r2SCAN run on SmMoTe5 in P-1 (remark: 4f moments left out) finished: magnetic moment = 0.00 μB/atom
r2SCAN run on Li4Ge7O16 in No. 10 finished: density = 4.89 g/cm³, cohesive energy = 4.82 eV/atom
r2SCAN run on MnMoAs2 in No. 194 finished: largest atomic moment = 3.81 μB, magnetisation = 0.00 T, size of the spin polarisation at Fermi level = 0.0 %, lead of parallel spins over the best other order = -188 meV per magnetic atom
r2SCAN run on FeSbO3 in No. 46 finished: magnetic moment = 0.00 μB/atom
r2SCAN run on Zn2CaP2 in No. 164 finished: formation energy = -0.85 eV/atom
GW (G₀W₀@HSE06) run on β-strontium cyanamide, start: HSE06 finished: calculated band gap = 5.88 eV
optB86b-vdW run on TlAgS in Pnma finished: magnetic moment = 0.00 μB/atom
r²SCAN+U run on Mn6Rb5F17 in No. 65 finished: largest atomic moment = 4.25 μB, magnetisation = 0.00 T, lead of parallel spins over the best other order = -27 meV per magnetic atom
r2SCAN run on ZrPdF6 in No. 148 finished: density = 4.20 g/cm³, energy above competing phases = 39 meV/atom, cohesive energy = 4.90 eV/atom
PBE run on Pt2FeV in No. 123 finished: formation energy = -0.41 eV/atom
HSE06 run on Li2S in P-62m finished: calculated least direct gap = 4.56 eV
r2SCAN run on Ti4TcSi3 in I4/mcm finished: volume = 14.8 Å³/atom